According to r2SCAN+U, Fe4Cu3PrO12 (Im-3) (T = 600 K) has a frequency below which heat is carried in 100 nm grains (50%) of 84 cm-1 and a frequency below which heat is carried in 100 nm grains (90%) of 250 cm-1.